Simulation summary

crystal & space group & method & hyperbolic window width [eV] & average interband dielectric loss factor ε″ over the 800–2500 nm band \\
\hline
Ba3In2Sn7 & R-3m & r²SCAN & 0.00 & 74 \\